{"compound": "As vacancy close to the In0.5Ga0.5As(110)/Al2O3 interface", "system": "5.0 Å into the In0.5Ga0.5As from interface 1, the upper (110) face of In0.5Ga0.5As against Al2O3, at a site bonded to 2 Ga + 2 In", "method": "TASK", "remark": "one site in one model; one charge is only metastable; includes a wider rearrangement of the stack; the same calculation in HSE06 missed its lab check", "transition level above valence band of In0.5Ga0.5As (0/-1) [eV]": -0.03}